[hybrid DFT (HSE06)] Ti-Fe-Pt compound Ti₂FePt (space group P4/mmm, #123), (110) surface plane, 8.1-Å-thick slab (remark: doubtful: it includes the strain energy of another functional's geometry): surface energy γ = 2.35 J/m2
[WC] HfGeO₄ (space group I4₁/a, #88): calculated widest DOS gap near the Fermi level E_F = 4.199 eV, calculated E_gap (HOMO-LUMO) = 4.199 eV
[DFT (PBEsol)] Al₂PAs (space group I4̄2d, #122): mean high-frequency relative permittivity = 8.927, n_avg (long-wavelength limit, mean over directions) = 2.988
[rVV10] Pt₅SSe₈Te (space group P3m1, #156), neutral vacant platinum site (Va_Pt) (site 1 of 5), 45-site supercell, all Δμ = 0 relative to the elemental phases: formation enthalpy = 2.48 eV
[DFT (PBEsol)] scandium germanide (Sc₂Ge) (space group P4/nmm, #129), bismuth at the germanium position (Bi_Ge), substitution level 1/8: substitutional energy = 0.35 eV
[r2SCAN+rVV10] manganese iron carbide (Mn₃FeC₄) (space group Pmm2, #25): N(E) within ~0.4 eV of E_F = 0.588 states/eV per atom, near-E_F spin polarization = -7.67 %, largest on-site spin moment = 2.370 Bohr magnetons
[GW (G₀W₀@r2SCAN)] PtSbAs (space group P2₁3, #198): calculated electronic band gap = 0.57 eV
[hybrid DFT (HSE06)] Ag-Sn compound Ag₃Sn, slab cut parallel to the (100) plane, ~9 Å thick ({11-20} of the parent hexagonal lattice) (remark: doubtful): N(E) within ~0.2 eV of E_F = 0.364 states/eV per atom
[r2SCAN+D3(BJ)] barium calcium bismuth oxide (Ba₂CaBiO₆) (space group R3̄, #148): ΔH_f = -2.30 eV atom⁻¹
[PBEsol+DMFT] Ga2MnWO8 (space group Cmmm), Hg substituting for Ga, 1 in 8: largest lasting magnetic moment of any d shell in the paramagnetic regime = 2.971 Bohr magnetons, highest instantaneous on-site magnetic moment of the d electrons = 3.174 Bohr magnetons
[hybrid DFT (HSE06)] Sr-Pt-Al compound Sr₂PtAl (space group R3m, #160), (112̄0) surface plane, 8.7-Å-thick slab: calculated electronic band gap = 0.00 eV
[r2SCAN+SOC] Y-Pd-Ag compound Y₂PdAg (space group P4/mmm, #123), neutral carbon in an interstitial position (Cᵢ), 32-site supercell, all Δμ = 0 relative to the elemental phases: formation enthalpy = 0.08 eV
[hybrid DFT (HSE06)] Al₄PtNiCo₆Ir₄ (space group Fmmm, #69): calculated electronic band gap = 0.00 eV
[DFT (r2SCAN)] titanium tantalum vanadium carbide (Ti₄TaV₃C₄) (space group R3m, #160), magnesium at the titanium position (Mg_Ti) (site 2 of 2), substitution level 1/8: N(E) within ~0.4 eV of E_F = 0.689 states/eV per atom
[DD-RSH-CAM] RbGeF2Cl (space group P21/m): calculated widest DOS gap near the Fermi level E_F = 6.434 eV, calculated E_gap (HOMO-LUMO) = 6.434 eV
[hybrid DFT (HSE06)] titanium germanide (Ti₅Ge₃) (space group Fmmm, #69): N(E) within ~0.4 eV of E_F = 0.750 states/eV per atom
[MACE-MPA-0 (machine-learned potential)] Co-Pt-Cu compound CoPtCu₂ (space group P4mm, #99): cell volume per atom = 12.8 A^3/atom
[DFT (PBEsol)] Zr2TiN (space group P63/mmc), (11-20) surface, 7.9 Å film: surface energy γ = 2.05 J/m2
[rVV10] MnRuSe2 (space group P-4m2): frequency of the lowest Γ-point optical mode (negative values denote imaginary frequencies) = 90.86 cm^-1
[DFT (PBEsol)] Gd3FeAlS7 (space group P63), neutral S vacancy (site 3 of 3), 24-atom cell: calculated E_gap (HOMO-LUMO) = 0.153 eV
[DFT (LDA)] cesium rubidium potassium antimonide (Cs₄RbKSb₂) (space group P6̄m2, #187), neutral vacant antimony site (Va_Sb) (next to 8 Cs and 3 Rb), cell size N_atoms = 32 (remark: doubtful): net spin magnetisation per cell = 0.000 Bohr magnetons, largest on-site spin moment = 0.000 Bohr magnetons
[r2SCAN+SOC] LaY2Ir7Cu2 (space group C2/m), Lu substituting for Y, 1 in 6 (remark: doubtful: it includes the strain energy of another functional's geometry): substitutional energy = -0.04 eV
[TASK] Mg2TaN3 (space group Cmc21), (100) surface, 15.2 Å film: E_vac − E_CBM = 0.66 eV
[r2SCAN+rVV10] cobalt silicide (Co₃Si) (space group P6₃/mmc, #194), copper at the cobalt position (Cu_Co), substitution level 1/18: substitutional energy = 0.34 eV
[DFT (PBEsol)] potassium lanthanum bromide (K₃LaBr₆) (space group R3̄, #148), sodium at the potassium position (Na_K) (site 1 of 2), substitution level 1/12: substitutional energy = 0.51 eV
[DFT (PBEsol)] La-Ir-Ga compound LaIr₂Ga₂ (space group P4/nmm, #129), (100) surface plane, 6.4-Å-thick slab: work function Φ = 4.06 eV
[TASK] InGa3AlP5 (space group P1): calculated widest DOS gap near the Fermi level E_F = 2.299 eV, calculated E_gap (HOMO-LUMO) = 2.299 eV
[DFT (r2SCAN)] Mg-La-Co compound MgLa₂Co₂ (space group Immm, #71), (010) surface plane, 5.7-Å-thick slab: average nearest-neighbor distance ⟨d_NN⟩ = 2.493 Å, film thickness (nucleus to nucleus) = 3.443 Å, shortest nearest-neighbor distance = 2.173 Å
[DFT (PBEsol)] LuCuZnAs2 (space group P3m1), (11-20) surface, 8.1 Å film: E_vac − E_CBM = 3.63 eV
[hybrid DFT (HSE06)] niobium vanadium antimonide (NbVSb₄) (space group Cm, #8), (010) surface plane, 3.6-Å-thick slab: N(E) within ~0.2 eV of E_F = 0.314 states/eV per atom, near-E_F spin polarization = -19.96 %, largest on-site spin moment = 2.350 Bohr magnetons
[MS1] Pt2Ni3 (space group Pm) (remark: doubtful: it includes the strain energy of another functional's geometry): ΔH_f = -0.15 eV atom⁻¹
[DFT (PBEsol)] Sr-Rh-Cu compound Sr₃Rh₂Cu (space group R3̄c, #167), neutral vacant rhodium site (Va_Rh), cell size N_atoms = 24: N(E) within ~0.4 eV of E_F = 0.571 states/eV per atom